First-principles data

- CrSb$_{3}$S$_{8}$ (#166): r2SCAN+rVV10 layer thickness between outermost nuclei 3.11 Å, layer strain when freed 0.0 %, layer spacing in the crystal 5.87 Å, shortest contact between layers 3.50 Å
- mercuric amidochloride (#51): r2SCAN+rVV10 layer thickness between outermost nuclei 3.81 Å, layer spacing in the crystal 5.08 Å, shortest contact between layers 2.29 Å
- C$_{18}$H$_{10}$FeN$_{6}$Pd (#58): r2SCAN+rVV10 layer thickness between outermost nuclei 13.54 Å, layer spacing in the crystal 8.48 Å, shortest contact between layers 2.89 Å
- GePSe (#52): r2SCAN+rVV10 layer thickness between outermost nuclei 3.51 Å, layer spacing in the crystal 5.97 Å, shortest contact between layers 3.56 Å
- AgBiP$_{2}$Se$_{6}$ (#148): r2SCAN+rVV10 layer thickness between outermost nuclei 3.58 Å, layer strain when freed 0.0 %, layer spacing in the crystal 6.67 Å, shortest contact between layers 3.77 Å
- Bi$_{2}$O$_{2}$BrCl (#99): r2SCAN+rVV10 layer thickness between outermost nuclei 5.50 Å, layer strain when freed -0.7 %, layer spacing in the crystal 7.77 Å, shortest contact between layers 3.65 Å
- PdAsTe$_{4}$ (#10): r2SCAN+rVV10 layer thickness between outermost nuclei 3.33 Å, layer spacing in the crystal 6.09 Å, shortest contact between layers 3.42 Å
- AgAu$_{2}$F$_{12}$ (#2): r2SCAN+rVV10 layer thickness between outermost nuclei 7.29 Å, layer spacing in the crystal 8.07 Å, shortest contact between layers 2.77 Å
- ZrGe$_{2}$F$_{8}$ (#12): r2SCAN+rVV10 layer thickness between outermost nuclei 2.81 Å, layer spacing in the crystal 4.94 Å, shortest contact between layers 2.95 Å
- Ge$_{3}$As$_{2}$P (#12): r2SCAN+rVV10 layer thickness between outermost nuclei 4.82 Å, layer spacing in the crystal 6.74 Å, shortest contact between layers 3.50 Å
- CaMnC (#129): r2SCAN+rVV10 layer thickness between outermost nuclei 4.95 Å, layer strain when freed -0.9 %, layer spacing in the crystal 8.38 Å, shortest contact between layers 4.11 Å
- CrIrTe (#38): r2SCAN+rVV10 layer thickness between outermost nuclei 5.46 Å, layer spacing in the crystal 8.30 Å, shortest contact between layers 3.94 Å
- VSe$_{2}$Br$_{2}$ (#2): r2SCAN+rVV10 layer thickness between outermost nuclei 4.05 Å, layer spacing in the crystal 6.49 Å, shortest contact between layers 3.62 Å
- Ge$_{4}$Se$_{3}$S (#2): r2SCAN+rVV10 layer thickness between outermost nuclei 2.59 Å, layer spacing in the crystal 5.43 Å, shortest contact between layers 3.36 Å
- C16H14K2N6O5 (C2): r2SCAN+rVV10 layer thickness between outermost nuclei 16.10 Å, layer spacing in the crystal 16.49 Å, shortest contact between layers 2.34 Å
- MnGaSe$_{3}$ (#12): r2SCAN+rVV10 layer thickness between outermost nuclei 8.50 Å, layer spacing in the crystal 10.01 Å, shortest contact between layers 3.67 Å
- Mg$_{2}$SeBr$_{2}$ (#166): r2SCAN+rVV10 layer thickness between outermost nuclei 6.15 Å, layer strain when freed 0.0 %, layer spacing in the crystal 9.39 Å, shortest contact between layers 3.93 Å
- Cu$_{2}$ZrBr$_{6}$ (#148): r2SCAN+rVV10 layer thickness between outermost nuclei 3.13 Å, layer strain when freed 0.0 %, layer spacing in the crystal 6.26 Å, shortest contact between layers 3.82 Å
- Y$_{8}$C$_{3}$O (#166): r2SCAN+rVV10 layer thickness between outermost nuclei 2.78 Å, layer strain when freed -1.2 %, layer spacing in the crystal 5.98 Å, shortest contact between layers 3.85 Å
- yttrium monochloride (#166): r2SCAN+rVV10 layer thickness between outermost nuclei 6.22 Å, layer strain when freed 0.0 %, layer spacing in the crystal 9.20 Å, shortest contact between layers 3.69 Å
- Ag$_{2}$Br$_{8}$Th (C2/m, no. 12): r2SCAN+rVV10 layer thickness between outermost nuclei 4.12 Å, layer spacing in the crystal 5.36 Å, shortest contact between layers 3.77 Å
- PdGeTe$_{4}$ (#10): r2SCAN+rVV10 layer thickness between outermost nuclei 3.22 Å, layer spacing in the crystal 5.33 Å, shortest contact between layers 3.24 Å
- CoAlCl$_{6}$ (#5): r2SCAN+U+rVV10 layer thickness between outermost nuclei 2.60 Å, layer spacing in the crystal 5.73 Å, shortest contact between layers 3.62 Å
- VTeSe$_{4}$ (#2): r2SCAN+rVV10 layer thickness between outermost nuclei 3.77 Å, layer spacing in the crystal 5.48 Å, shortest contact between layers 3.39 Å